Calculated properties

## In₂Ga₄P₃Sb₃ [Pmm2], substitutional Si on the Ga site (next to 4 Sb), 1/8 substitution
WC results
remark: doubtful: it includes the strain energy of another functional's geometry
substitution energy: 1.1 eV

## HfSe2 [P63/mmc], sheet, 4 layers
LDA results
electron affinity: 5.9 eV

## TiSi₅C₆ [P3m1]
WC results
calculated widest gap near the Fermi level: 0.877 eV
calculated gap between filled and empty levels: 0.877 eV

## rock-salt BaS [Fm3̄m], (110) face, 4.4 Å thick film
PBE0@PBE results
electron affinity: 1.0 eV
experiment: BaS (cubic, Fm-3m): electron affinity 0.84 eV (800 K)

## BiSbSeTe₂ [P2/m], two-dimensional (2D) nanosheet, 1L
r²SCAN+D3(BJ) results
mean distance to the nearest neighbour: 2.995 Å
height between the outermost atoms: 7.186 Å
lattice constant a: 4.233 Å
lattice constant b: 7.352 Å

## Al3As2Sb [P3m1], (11-20) surface, 4.1 Å film
r2SCAN results
mean distance to the nearest neighbour: 2.429 Å
distance between the film's outermost nuclei: 2.949 Å
shortest distance between two atoms: 2.385 Å

## ordered PtGe₀.₅Si₀.₅ [Pmma], neutral Ge-site vacancy, 32-site supercell
PBEsol results
mean outward shift of the defect site's first shell of neighbours: -0.025 Å
largest shift of a host atom: 0.155 Å

## Cd₃S₂Se [Imm2], (010) face, 18.8 Å thick film
PBEsol results
calculated band gap: 1.1 eV

## TaVTe₄Se₄ [P2]
PBE results
mean distance from Te to its 5 nearest neighbours: 2.950 Å
mean distance from Se to its 5 nearest neighbours: 2.849 Å

## AuCrO₂ [R3̄m], (112̄0) face, 4.6 Å thick film
vdW-DF-C09 results
largest spin moment on one atom: 2.928 μB

## NiPt, (100) thin film, approx. thickness: 9 Å, orientation: {111} (parent cubic basis), substitution: Ru for outermost Pt
BLYP results
calculated band gap: 0.0 eV

## CrZn₂Te₃ [Imm2], (010) face, 19.8 Å thick film
SevenNet-0 (machine-learned potential) results
surface energy: 0.1 J/m2

## PdZnAl4 [I422], Sn substituting for Zn, 1 in 4
PET-MAD-S 1.6 (machine-learned potential) results
substitution energy: 1.4 eV

## EuGe2-type CaSi₂, (112̄0) face, 5.8 Å thick film
PBE results
mean distance to the nearest neighbour: 2.666 Å
distance between the film's outermost nuclei: 4.291 Å
shortest distance between two atoms: 2.357 Å

## TiTaSi₄ [F222], substitutional Ge on the Si site (14-fold site), 1/24 substitution
PBEsol results
density of states within about 0.4 eV of the Fermi level: 0.278 states/eV per atom

## B2 TiCo
EAM (force field) results
volume: 14 Å³/atom